First-principles data

crystal & case & method & remark & result \\
\hline
scission of CH3C(O)CHCCH2* into CH3CCHCCH2* and O* on the (011) face of PtSi terminated by Si (axes b < a < c) & - & rev-vdW-DF2 & this method missed its lab check & barrier height from the adsorbed reactant to the transition state 1.32 eV; transition-state energy relative to the gas-phase reactant -1.98 eV \\
two-atom system of uncharged Ag and Re in free space & state: lowest found, energy reference: free atoms & scalar-relativistic ωB97M-V & not checked against measurements; lacks spin-orbit coupling, which matters here & pair potential V(r) at r = 1.1 Å 160.0 eV; pair potential V(r) at r = 1.2 Å 101.8 eV; pair potential V(r) at r = 1.3 Å 65.80 eV; pair potential V(r) at r = 1.4 Å 43.20 eV; pair potential V(r) at r = 1.5 Å 28.66 eV; pair potential V(r) at r = 1.6 Å 18.98 eV \\
CH3CH adsorbed on Pt(111) & - & rev-vdW-DF2 & this method missed its lab check & formation energy ΔE_f with respect to gaseous CH4 and H2 1.14 eV \\
gaseous cyclo[C(C(CH3)2)CHCHC(CH2)CHCH] & 10 Pa in N2 carrier gas at 100 Pa & unimolecular rate theory on CCSD(T)//PBE0-D3(BJ) & the same calculation in ωB97M-V missed its lab check on main-group rates; faster routes may be missing & log10 of the upper-bound overall first-order rate of one-step unimolecular decomposition in s⁻¹ at 100 °C -23.7; log10 of the upper-bound overall first-order rate of one-step unimolecular decomposition in s⁻¹ at 200 °C -15.1; log10 of the upper-bound overall first-order rate of one-step unimolecular decomposition in s⁻¹ at 300 °C -9.4; log10 of the upper-bound overall first-order rate of one-step unimolecular decomposition in s⁻¹ at 400 °C -5.5; T(k_tot,upper = 0.01 s⁻¹) for one-step unimolecular decomposition 520 °C \\